HSE06 on r2SCAN geometries predicts that an O atom (bonded to 1 Ga and 3 Zn; to 1 Ga and 2 Zn without the defect; 3.02 Å from the defect) at an O vacancy holding two H (charge 0; as two H on metals; the missing O was bonded to 2 Ga and 1 Zn; nearest metals Ga at 1.7 Å, Ga at 2.9 Å, Ga at 3.1 Å, Zn at 3.6 Å and Ga at 3.7 Å) in a-Ga-Zn-O (cation ratio Ga:Zn = 1:1) (remark: such values missed their lab check; a learned potential made the glass; includes a lasting rearrangement of the glass) has a quadrupole coupling C_Q of ¹⁷O of 3.22 MHz.
r2SCAN gives a free-standing 0.84 nm thick (001) film of NiSi in Pnma (12 atomic layers, both faces Si-terminated and cut 0.59 Å above the next Ni layer, 300 K, current along [010]) (remark: not checked against measurements; magnetic here, unlike the bulk, perhaps spuriously; another spin state competes) a share of the ballistic conductance in the majority spin channel of 56 %.
PBEsol on HSE06 geometries gives the Pt_Si–S_Si complex in elemental silicon (charge -1, spin 1/2, about Cs symmetry, nucleus: Si with 1 S at 2.20 Å and 3 Si at 2.32 to 2.39 Å, 3.73 Å from the atom with the most spin, mean of 2 alike) (remark: this charge is never the stable one) a net spin on the atom (in its Voronoi cell) of 0.011 electrons.
RPBE//rev-vdW-DF2 gives the reaction SiH2Cl2* → SiH2Cl* + Cl* on Si-terminated IrSi(011) (axes b < a < c) precovered with 4.4 PF3 per nm² (simulation cell of 1.57 nm² in the surface plane) (remark: the reactant is unbound in this method, so this means little) an activation barrier from the adsorbed reactant of 1.98 eV.
r2SCAN+rVV10 gives the band of the O-H stretch of weakly hydrogen-bonded OH bonded to Si (2 modes per cell) at the reacting site before the step O-HfCl3* + N2H4 → O-HfCl2(NHNH2)* + HCl (earlier: HfCl4 binds at O-H and loses Cl as HCl) on OH-terminated α-cristobalite SiO2(101) with 4.9 single Si-OH groups per nm² (lateral cell size 1.6 nm²) (remark: such values missed their lab check in r2SCAN+rVV10) a harmonic wavenumber of the band's lowest mode of 3776 cm-1 and a harmonic wavenumber of the band's highest mode of 3783 cm-1.
r2SCAN gives B in place of Si at the CoSi(001) (B20) / TiN(111) (N-terminated) coincidence interface (areal solute density 1/1.15 nm⁻², commensurate 6:15 surface cells, θ = 0°, ε(TiN) = 1.5%, -2.4%) (remark: not checked against measurements; an idealized interface, with no sites tried inside the TiN; r2SCAN probably overstates its magnetism; may not be fully relaxed; the host has moments that may be an artifact; the interface was relaxed in a higher electronic state) a free-surface segregation energy from a substitutional site in bulk CoSi (negative if bound) (solute on the TiN fracture surface) of -1.35 eV.
r2SCAN on r2SCAN+rVV10 geometries predicts that reacted acetylacetone (enol) (split into C5H7O2 (on Al) and H (on O)) on bare a-Al2O3 surface (θ = 0.90 nm⁻²) (remark: one small patch, and a learned potential made the glass; other products may be lower) has a shift of the vacuum level by the adsorbate (relative to the adsorbate-free surface) of -1.27 eV.
HSE06 predicts that Ti_W in free-standing monolayer 2H-WTe2 has a most stable charge with Fermi level in mid gap of -1 e, a highest stable charge of 0.00 e and a lowest stable charge of -2 e.
DD-r2SCAN predicts that the C_O–La_Hf complex in monoclinic hafnium dioxide (at the O site with 4 Hf neighbors (average distance 2.20 Å), spin moment 0 μB in the -1 charge state and 1 μB in the -2 charge state, with the -2 charge state in a metastable structure) (remark: a lower electronic state was found; the host also self-traps holes; such values missed their lab check) has a vertical emission energy if radiative (hole capture at charge -2) of 2.18 eV.
r2SCAN+rVV10 gives the short-circuited Mo(110)/Pca2_1-ZrO2(001)/Mo(110) heterostructure (8 cation planes thick, bcc Mo strained to fit the film, abrupt single-domain model, polarization counted from cubic fluorite, with 1/2 F added for each outermost cation at its top interface, polarized toward the top interface, planes counted from the interface that the polarization points away from) (remark: not checked against measurements) a mean cation Bader charge in cation plane 7 of 2.68 e and a mean cation Bader charge in cation plane 8 of 2.44 e.
r2SCAN with HSE06 band edges predicts that Mn_Ba in tetragonal barium titanium oxide in P4mm (remark: the perfect host is probably unstable at 0 K; a further charge may be stable; a lower state may be missing; this method missed its lab check) has a lowest stable charge of 0.00 e.
PBEsol ΔSCF on r2SCAN geometries gives Se on O's site in β-Ga2O3 in C2/m (charge +2, on the O site with 3 Ga at 1.84 to 1.94 Å, atom: Se with 1 O at 1.86 Å and 3 Ga at 2.35 to 2.68 Å, part of the defect) (remark: such values missed their lab check, which had only other elements) a core-level Se 3d binding-energy shift (relative to Se on O's site at charge 0) of 2.39 eV.
PBEsol on HSE06 geometries gives the Mg_Al–H_i complex in aluminium nitride (charge +1, spin 1/2, about Cs symmetry, nucleus: Al with 4 N at 1.87 to 1.91 Å, 1.91 Å from the atom with the most spin) (remark: the isotropic part lacks core polarization) an isotropic ²⁷Al hyperfine coupling a of -14.3 MHz and an axial ²⁷Al hyperfine coupling b (A∥ = a + 2b) of 0.96 MHz.
LAK on r2SCAN geometries gives MgZnO2 (Pmc21) with Zr on 12.5% of the Mg sites (2.6×10²¹ cm⁻³) (ordered alloy, periodic array of neutral dopants, at the undoped r2SCAN lattice, site symmetry m, no spin-orbit coupling) (remark: not checked against measurements) a computed band gap of the undoped host of 2.852 eV.
r2SCAN predicts that Li diffusing by the vacancy mechanism in aluminium in Fm-3m (substitutional on the Al site, paired with V_Al) (remark: this method missed its lab check on differences between solutes) has an activation energy of diffusion with equilibrium vacancies of 1.53 eV and an activation energy of diffusion at a fixed vacancy concentration of 0.80 eV.
PBEsol predicts that ZrO2:Sc,Cl (Pbcn, Sc cation fraction 6.25%, Cl anion fraction 3.12%) (no applied stress, one SQS realization with cell contents Zr30Sc2O62Cl2) (remark: not checked against measurements) has a computed band gap (counting any defect levels) of 4.2 eV.
HSE06 gives F on C's site next to vanadium (V, which isn't a vacancy) on Si's site in 4H-SiC in P63mc (4H polytype, charge -1, spin 3/2, on the hexagonal site of Si and the quasi-cubic site of C, about Cs symmetry, nucleus: C with 4 Si at 1.88 to 1.93 Å, 3.45 Å from the atom with the most spin, mean of 2 alike) an isotropic ¹³C hyperfine coupling a of 12.0 MHz, an axial ¹³C hyperfine coupling b (A∥ = a + 2b) of 1.48 MHz, a net spin on the atom (in its Voronoi cell) of 0.046 electrons, a net s spin on the atom (in its PAW sphere) of 0.005 electrons and a net p spin on the atom (in its PAW sphere) of 0.018 electrons.
ωB97X-D3(BJ) predicts that the reactant complex of the gas-phase protolysis Ir(Me-amd)(CO)2 + HCl → IrCl(CO)2 + HMe-amd (singlet; HMe-amd: N,N'-dimethylacetamidine, Me-amd: N,N'-dimethylacetamidinate) has an entropy at 298 K and 1 bar relative to the separated reactants of -138.9 J/(mol K), a Ir-H distance (additional bond between the two reactants) of 2.15 Å, a Ir-H Mayer bond order (additional bond between the two reactants) of 0.21 and a total Hirshfeld charge on the first reactant's atoms of 0.11 e.
r2SCAN ΔSCF gives the S_As–V_Ga complex in gallium(III) arsenide (charge -2, atom: As with 3 Ga at 2.42 to 2.43 Å, 2.2 Å from the defect) (remark: such values missed their lab check; one k-point can split like atoms by about 0.3 eV) a core-level As 3d binding-energy shift (relative to the perfect crystal) of -1.14 eV, an initial-state part of the As 3d shift (relative to the perfect crystal) of -1.12 eV and a final-state (screening) part of the As 3d shift (relative to the perfect crystal) of -0.02 eV.
HSE06-D3(BJ)//r2SCAN+rVV10 predicts that the etch step *OH + *OH → *O + H2O(g) (H2O forming from OH and a neighbouring OH; once the site has reacted with 2 HCl) on rutile-structured GeO2 (110) surface without adsorbates (periodic slab with a lateral area of 1.07 nm²) (remark: not checked against measurements; a better way to the gas may need less; sensitive to the slab's thickness) has a desorption energy of the gaseous product of 1.79 eV.
r2SCAN predicts that B on Si's site next to P on Si's site in HfSiO4 in I41/amd (charge 0, Cs symmetry, atom: the defect's P, with 4 O as neighbours) has a single-atom (Einstein) wavenumber (stiffest axis, with all other atoms held) of 811 cm-1, a single-atom (Einstein) wavenumber (middle axis, with all other atoms held) of 707 cm-1 and a single-atom (Einstein) wavenumber (softest axis, with all other atoms held) of 706 cm-1.
r2SCAN+rVV10//rev-vdW-DF2 gives N2H4* dissociation to 2 NH2* on Rh(211) with 1.7 ethylcyclopentadienyl (EtCp) per nm² (simulation cell of 1.78 nm² in the surface plane) (remark: the same calculation in rev-vdW-DF2 missed its lab check on clean surfaces' barriers; the slab's lower magnetic state isn't used; the clean surface's cell may differ in width) an energy of the transition state less that on the clean surface, both relative to the gas of 0.27 eV.
PBEsol on rescaled r2SCAN geometries predicts that Ru2Al3 in I4/mmm (remark: not checked against measurements) has a bulk ballistic conductance per area at 300 K (along [010]) of 0.493 ×10¹⁵ S/m².
HSE06 gives GaN (wurtzite), Zn content 37.5% and W content 12.5% of cation sites (0 GPa, Ga24Zn18W6N48 quasirandom supercell, single configuration, one polar domain) (remark: the same calculation in r2SCAN+rVV10 missed its lab check) a piezoelectric constant d33 of 3.3 pm/V, a piezoelectric constant d31 of -1.3 pm/V, a piezoelectric constant d15 of -1.6 pm/V and a piezoelectric constant d33,f of a clamped film (along c) of 2.44 pm/V.